Calculations on MnP-type NiSi in Pnma, orthorhombic (-0.5% [010] uniaxial strain) with GFN1-xTB (tight binding) (remark: doubtful: it relaxed to a cell whose proportions differ from the given one's by over 8%) yield a total energy per atom referenced to zero strain of -0.013 meV per atom and a uniaxial tensile stress (negative in compression) of -0.332 GPa.